Calculated properties

formula  space group  system  functional  computed energy gap [eV]
tetragonal ordered Hf₀.₅Ti₀.₅Al  P4/mmm, no. 123  strained +4.5% in shear between [001] and [110]  HSE06 hybrid DFT  0.00
trigonal CdZn₅S₄Se₂  P3m1, no. 156  strained +2.25% in shear between [11-20] and [1-100]  HSE06 hybrid DFT  1.78